cobalt disilicide (CoSi2) (space group Fm-3m, no. 225), Ni diffusing by the vacancy mechanism, on Co's site, paired with a vacancy of Co by r²SCAN (remark: this method missed its lab check; an upper bound) => activation energy of diffusion at a fixed vacancy concentration 2.67 eV
diamond-cubic germanium (space group Fd-3m, no. 227), Va_Ge–Va_Ge, at the measured lattice, charge -1, spin 1/2, about Cs symmetry, nucleus: Ge with 4 Ge at 2.45 to 2.50 Å, 2.5 Å from the atom with the most spin, mean of 2 alike, the lower in isotropic coupling's size of 2 such by PBEsol on HSE06 geometries (remark: this charge is never the stable one; another electronic state than HSE06's; may be spin-contaminated; the isotropic part lacks core polarization) => isotropic hyperfine coupling A_iso of the ⁷³Ge nucleus -1.46 MHz, uniaxial part (A∥ − A_iso)/2 of the Ge-73 hyperfine tensor -0.51 MHz
amorphous mixed oxide of indium, gallium and zinc in the atomic proportions 4:1:1, O atom (bonded to 3 In; 1.74 Å from the defect) at interstitial H (charge +1; as a hydroxyl; nearest metals In at 2.6 Å, In at 2.6 Å, In at 2.7 Å, In at 3.2 Å and In at 3.5 Å) by LAK on r2SCAN geometries (remark: such values missed their lab check; a learned potential made the glass; the structure isn't a minimum in HSE06; the sign means little, as η is near 1) => ¹⁷O quadrupolar coupling constant C_Q -3.83 MHz
gas-phase dissociative electron attachment e⁻ + MoCpBr → MoCp + Br⁻ by B2GP-PLYP-D3(BJ)//ωB97X-D3(BJ) (remark: not checked against measurements) => 0 K thermochemical limit for the reaction 1.68 eV
bare Cu(111), reaction [C4H9S]* + HfCl4 → Cl* + [C4H9S]HfCl3 at a full inhibitor layer of butanethiol (bound by BuSH → C4H9S* + ½ H2; 6.1 per nm²), 1.48 nm² cell by r2SCAN+rVV10 (remark: not checked against measurements; from a constrained structure, not a true saddle) => ΔE‡ relative to the separated reactants 3.28 eV, transition-state energy relative to the adsorbed state 3.58 eV
amorphous InGaZnO4, Zn atom (neighbours O at 1.95, 1.97, 2.11 and 2.14 Å; nearest metal Zn at 2.74 Å; 2.6 Å from the defect) at an O vacancy (charge +1; the missing O was bonded to 1 Ga and 2 Zn; nearest metals Zn at 1.8 Å, Zn at 2.6 Å, Ga at 3.5 Å, Zn at 3.6 Å and Zn at 3.6 Å) by HSE06 on r2SCAN geometries (remark: not checked against measurements; a learned potential made the glass; it may ionize in a larger cell; the isotropic part lacks core polarization; this form is never the stable one in HSE06) => isotropic HFCC of ⁶⁷Zn 93.0 MHz, principal value of A(⁶⁷Zn) with the smallest magnitude 84.0 MHz, principal ⁶⁷Zn hyperfine coupling constant of intermediate magnitude 91.0 MHz, ⁶⁷Zn hyperfine principal value (largest in magnitude) 105 MHz
gaseous Cu(NCMe), name: (acetonitrile)copper by ωB97M-V//ωB97X-D3(BJ) (remark: not checked against measurements) => AEA (anion consists of loosely bound fragments) 1.18 eV
Rh(111) (clean surface), Al atom (bonded to 2 Cl and C, and to 3 Rh of the surface) of intact adsorbed AlMeCl2, coverage 1.01 per nm² by r2SCAN ΔSCF on r2SCAN+rVV10 geometries (remark: not checked against measurements) => core-level Al 2p3/2 binding-energy shift (relative to Al bonded to C and 2 Cl in gaseous AlMeCl2, after adding the adsorbate-free surface's work function) -2.97 eV, initial-state part of the Al 2p3/2 shift (relative to Al bonded to C and 2 Cl in gaseous AlMeCl2, after adding the adsorbate-free surface's work function) 0.01 eV, final-state (screening) part of the Al 2p3/2 shift (relative to Al bonded to C and 2 Cl in gaseous AlMeCl2, after adding the adsorbate-free surface's work function) -2.98 eV
bare Mo(110), reaction [C2H5S]* + Mo(CO)6 → [C2H5S]Mo(CO)5* + CO at a full inhibitor layer of ethanethiol (bound by EtSH → C2H5S* + ½ H2; 5.9 per nm²), 1.54 nm² cell, gas at 10 Pa by transition-state theory on optB88-vdW//r2SCAN+rVV10 (remark: not checked against measurements; from a constrained structure, not a true saddle; with estimated vibrations) => Arrhenius activation energy of the surface reaction starting from the adsorbed state at 250 °C 4.05 eV, log10 of the rate constant from the adsorbed state in s⁻¹ at 250 °C -30.0, log10 of the reactive sticking coefficient at 250 °C -42.0
electron-induced breakup of a free Si(OH) molecule into atomic silicon, the OH⁺ cation and 2 outgoing electrons by B2GP-PLYP-D3(BJ)//ωB97X-D3(BJ) (remark: not checked against measurements) => 0 K thermochemical limit for the reaction 17.95 eV
alpha-germanium selenide (space group Pnma, no. 62), C_Se defect by r2SCAN+rVV10 with HSE06 band edges (remark: a further charge may be stable) => maximum stable charge state, q_max 0.00 e, lowest thermodynamically stable charge state -2 e
gaseous CH2NMe2, name: dimethylaminomethyl radical by B2GP-PLYP-D3(BJ)//ωB97X-D3(BJ) (remark: not checked against measurements; the ion is at best metastable) => vertical detachment energy of the anion 0.16 eV
a-SiO2 with a surface OH coverage of 4.1 per nm², reaction O-H* + Ru(cymene)(chd) → O-Ru(cymene)(chd·H)* (Ru(cymene)(chd) = (1,3-cyclohexadiene)(p-cymene)ruthenium) at a full inhibitor layer of (dimethylamino)trimethylsilane (bound by SiMe3(NMe2) + H* → SiC3H9* + C2H7N; 2.8 per nm²), less one molecule per cell,, 1.45 nm² cell by optB88-vdW//r2SCAN+rVV10 (remark: not checked against measurements; an unconfirmed saddle; one patch of a glass that a learned potential made; the slab has a lower form) => ΔE‡ relative to the separated reactants -0.04 eV, transition-state energy relative to the adsorbed state 1.16 eV, TS energy on the inhibited surface relative to that on the uninhibited surface, each at its best site 0.95 eV
gaseous RuO2(OH), name: hydroxodioxoruthenium by binary-encounter-Bethe (BEB) theory on Hartree-Fock orbitals with an ωB97M-V threshold (remark: not checked against measurements; its ionization threshold is unsure; Hartree-Fock's electronic state may differ from DFT's) => Maxwellian electron-impact ionization rate coefficient at Te = 2 eV 7.8e-17 m³/s, Maxwellian electron-impact ionization rate coefficient at Te = 3 eV 8.3e-16 m³/s, Maxwellian electron-impact ionization rate coefficient at Te = 5 eV 6.9e-15 m³/s, Maxwellian electron-impact ionization rate coefficient at Te = 10 eV 4.4e-14 m³/s
gaseous AlMe(OtBu)⁺, singlet, cation of: (tert-butoxo)(methyl)aluminium by ωB97X-D3(BJ) => ZPE 4.440 eV
tungsten (W) (space group Im-3m, no. 229), in tension along [110], other stresses relaxed by r²SCAN => σ_true (tension, ε = 1%) 4.13 GPa, σ_true (tension, ε = 2.5%) 9.96 GPa, σ_true (tension, ε = 5%) 19.2 GPa, σ_true (tension, ε = 7.5%) 27.1 GPa, σ_true (tension, ε = 10%) 33.3 GPa, σ_true (tension, ε = 12.5%) 38.2 GPa